{"formula": "KLuO2", "sg": "P63/mmc, no. 194", "xc": "r²SCAN", "energy of formation [eV/atom]": -3.05}
{"formula": "VCo", "sg": "P4/nmm", "xc": "r²SCAN", "energy of formation [eV/atom]": -0.11}